Computed values

* 4H-SiC (P63mc), Cl on C's site next to interstitial O, in its lowest form at each charge: HSE06 (remark: not checked against measurements) relaxation volume (charge 0) 18.7 Å³, slope of the formation energy with tensile biaxial strain in the (001) plane (charge 0) -486 meV/%, slope of the formation energy with tensile strain under uniaxial stress along [100] (charge 0, minimum over orientations) -223 meV/%, slope of the formation energy with tensile strain under uniaxial stress along [100] (charge 0, maximum over orientations) -130 meV/%
* the gas-phase dissociative ionization e⁻ + MoO2EtCl → MoO2Et + Cl⁺ + 2 e⁻: CCSD(T)//ωB97X-D3(BJ) (remark: not checked against measurements; some of this molecule's thresholds have a large triples correction) thermochemical threshold energy at 0 K 17.22 eV
* amorphous HfO2 with 6.7 OH per nm², reaction O-[C5H13O2Si]* + Hf(NMe2)4 → O-Hf(NMe2)3* + [C5H13O2Si]NMe2* (Hf(NMe2)4 = tetrakis(dimethylamido)hafnium) at a full inhibitor layer of trimethoxy(propyl)silane (bound by Si(nPr)(OMe)3 + H* → SiC5H13O2* + CH4O; 2.5 per nm²), 1.19 nm² cell, gas at 10 Pa: transition-state theory on rev-vdW-DF2//r²SCAN+rVV10 (remark: not checked against measurements; from a constrained structure, not a true saddle; one patch of a glass that a learned potential made; the final products' energy is unknown; with estimated vibrations) log10 of the net rate per site in s⁻¹, ignoring competing reactions (150 °C) -44.9, log10 of the net rate per site in s⁻¹, ignoring competing reactions (250 °C) -37.8, log10 of the net rate per site in s⁻¹, ignoring competing reactions (350 °C) -33.0
* [TaF4(OH)2]⁻ anion in water, octahedral, singlet: B3LYP-D4/C-PCM with 12 explicit outer waters mean bond length from Ta to F 1.974 Å, mean bond length from Ta to hydroxide 1.914 Å, number of hydrogen bonds donated to the outer waters 2, number of hydrogen bonds accepted from the outer waters 6
* gas-phase reaction AlH2Cp → AlH + CpH: transition-state theory on CCSD(T)//PBE0-D3(BJ) with Lindemann falloff (remark: the same calculation in ωB97M-V missed its lab check on main-group rates; a bond opens before this saddle, over an unknown barrier) log10 of an upper bound on the rate constant in s⁻¹ (300 °C, in 100 Pa of N2) -6.6
* isolated system of one neutral silicon atom and one neutral tellurium atom, lowest electronic state found, relative to the separate atoms: scalar-relativistic PBE0 (remark: not checked against measurements) interaction energy (1.2 Å apart) 55.49 eV, interaction energy (1.3 Å apart) 37.03 eV, interaction energy (1.4 Å apart) 23.85 eV, interaction energy (1.5 Å apart) 14.37 eV, interaction energy (1.6 Å apart) 7.641 eV, interaction energy (1.8 Å apart) -0.206 eV
* Si-I, Ga-vacancy complex (V_Si–Ga_Si), net spin 1 μB at charge 0 and 2 μB at charge -1: r2SCAN (remark: the spin is unsure; such values missed their lab check) emission width at 0 K (electron capture at charge 0) 0.11 eV
* Cu(110) slab, initially bare, with F surface coverage of 1.4 atoms per square nanometre, 0.72 nm² cell: r²SCAN+rVV10 mean Bader charge before the modification (surface Cu bonded to 1 F of the added atoms) 0.00 e, mean Bader charge after the modification (surface Cu bonded to 1 F of the added atoms) 0.28 e, mean length of the intact back bonds to Cu before the modification (surface Cu bonded to 1 F of the added atoms) 2.474 Å, mean length of the intact back bonds to Cu after the modification (surface Cu bonded to 1 F of the added atoms) 2.519 Å
* gaseous TiCl2(OEt)⁺, singlet, cation of: dichloro(ethoxo)titanium: ωB97X-D3(BJ) Ti-Cl distance (center to ligand) 2.126 Å, Ti-O distance 1.674 Å, Cl-Ti-Cl angle 114 degrees, smallest Cl-Ti-O angle 111 degrees, largest Cl-Ti-O angle 112 degrees
* t-Hf0.5Zr0.5O2:Fe (P42/nmc) with 12.5% Fe on the cation sublattice and 3.12% charge-compensating V_O on the O sublattice, stress-free, one quasi-random Hf14Zr14Fe4O62 cell: LDA (remark: not checked against measurements; the tetragonal cell is distorted, and is tetragonal only on average) shortest edge of the pseudocubic cell 5.009 Å, middle edge of the pseudocubic cell 5.032 Å, longest edge of the pseudocubic cell 5.088 Å
* gas-phase dissociative electron attachment e⁻ + Ge(NMe2)2 → Ge(NMe2)⁻ + NMe2: PBE0-D3(BJ)//ωB97X-D3(BJ) (remark: not checked against measurements; a ground state's spin is unsure) thermochemical threshold energy at 0 K 2.38 eV
* an isolated pair of neutral Si and Rb atoms, lowest electronic state found, classical scattering by the repulsive part of the potential, by centre-of-mass energy: scalar-relativistic Hartree-Fock (remark: not checked against measurements) momentum-transfer cross section (at 100 eV) 4.08 Å², momentum-transfer cross section (at 300 eV) 2.24 Å², momentum-transfer cross section (at 1000 eV) 1.06 Å², momentum-transfer cross section (at 3000 eV) 0.491 Å²
* a free-standing (101) film of 8 cation layers cut from polar orthorhombic (Pca21) Hf0.5Zr0.5O2, polar axis c, Hf and Zr in alternate planes, with 1 × (F⁻ added on the positive face and O replaced by F on the negative face) per 37 Å² cell: r²SCAN+rVV10 (remark: not checked against measurements) mean bond length in cation layer 1 (counted from the polarization's positive face) 2.065 Å, mean bond length in cation layer 2 (counted from the polarization's positive face) 2.161 Å, mean bond length in cation layer 3 (counted from the polarization's positive face) 2.152 Å, mean bond length in cation layer 4 (counted from the polarization's positive face) 2.141 Å, mean bond length in cation layer 5 (counted from the polarization's positive face) 2.138 Å, mean bond length in cation layer 6 (counted from the polarization's positive face) 2.138 Å
* cubic RuAl (Pm-3m), in biaxial tension in (100), equal strains in the plane, free along its normal: PBEsol mean in-plane true stress (at 0.8% biaxial strain) 2.66 GPa, mean in-plane true stress (at 2% biaxial strain) 6.46 GPa, mean in-plane true stress (at 4% biaxial strain) 12.3 GPa, mean in-plane true stress (at 6% biaxial strain) 17.7 GPa, mean in-plane true stress (at 8% biaxial strain) 22.4 GPa, mean in-plane true stress (at 10% biaxial strain) 26.1 GPa
* gas-phase reaction SiH2(NHtBu)2 + H2O → SiH2(NHtBu)(OH) + tBuNH2: r²SCAN-D4//PBE0-D3(BJ) (remark: not checked against measurements; the barrier from the reactants' complex may be much higher) activation enthalpy at 298 K (one step, from separated reactants) 59.4 kJ/mol
* rutile SnO2 (P42/mnm), O-site N (N_O), charge -1, atom: Sn with 1 N at 2.01 Å and 5 O at 2.09 to 2.10 Å, 2.0 Å from the defect: HSE06 ΔSCF on r²SCAN geometries (remark: such values missed their lab check, which had only other elements) core-level Sn 3d binding-energy shift (relative to the perfect crystal) -0.90 eV